{"formula": "H interstitial in 10:1:1 (In:Ga:Zn) amorphous In-Ga-Zn oxide", "case": "177-atom supercell, sample 1, EF at the CBM, referenced to ½H2", "xc": "DD-PBE0", "remark": "a learned potential made the glass; the activation energy is too high, to judge by measurements", "E_f + Em (lowest formation energy, long-range migration barrier), q = +1 [eV]": 0.11}